Calculated properties

Within r2SCAN molecular dynamics, one impact of a neutral 14.3 eV Xe atom on bare Pt(111) (incident at 45° from the normal, on a line that passes 1.72 Å from Pt at the top and 1.99 Å from Pt at the top, slab at 0 K) (remark: one trajectory, not a mean) is found to have a peak depth of the impinging Xe relative to the slab's highest atom (negative on the vacuum side) of -1.68 Å, a projectile–Pt d_min over the whole run of 2.11 Å and a maximum recoil energy of any Pt target atom of 1.90 eV.